Simulation summary

Cs2ScCoBr6 (P-3m1), (10-10) surface, 6.6 Å film by r2SCAN → surface energy σ 0.1 J/m²
AgAlTe2, (010) film, about 9 Å thick ({110} on the underlying cubic axes) by r2SCAN → electron affinity χ 4.0 eV
Pb4Cd2Sn2AsTe7 (P1, no. 1), close pair by HSE06 → theoretical gap between the highest occupied and lowest unoccupied levels 0.000 eV
CaHf4Zn5 (P4/mmm, no. 123) by PET-OMAD-S (machine-learned potential) → lowest optical phonon frequency at Γ (imaginary shown as negative) 44.90 1/cm
SrSn2Te3 (C2/m, no. 12) by HISS → theoretical largest energy gap near the Fermi level 1.279 eV, theoretical gap between the highest occupied and lowest unoccupied levels 1.279 eV
AgAl8 (I4/mmm), (100) surface, 12.8 Å film by TM → work function 4.2 eV
V15Rh (Pm-3m, no. 221), neutral Rh-on-vanadium antisite (site 2 of 4), 32-atom cell by HSE03 → electronic DOS in a window of about ±0.4 eV centered on the Fermi energy 1.072 states/eV per atom
Cd3Mg2ZnSe5Te (Cm, no. 8) by HSE06 → theoretical band gap 2.0 eV
Nb6Mo5Al (Immm, no. 71) by PBEsol → lowest optical phonon frequency at Γ (imaginary shown as negative) 135.2 1/cm
HfAuCuIn, (110) film, about 9 Å thick, with Ni for the outermost Cu by vdW-DF3-opt1 → electronic DOS in a window of about ±0.2 eV centered on the Fermi energy 0.631 states/eV per atom
RbK2Bi (Fm-3m, no. 225), neutral Rb-site vacancy, 32-atom cell by LDA (remark: doubtful) → total magnetization of the cell 0.007 μ_B, maximum site-projected spin moment 0.001 μ_B
PuB2C (R-3m, no. 166), neutral B-site vacancy, 24-atom cell by PBEsol → maximum host-atom displacement 0.217 angstrom